Formula; Symmetry; Theory; Calculated band gap E_g [eV]
tetragonal TiZrHf₂Sr₄O₁₂; #83; LAK; 3.46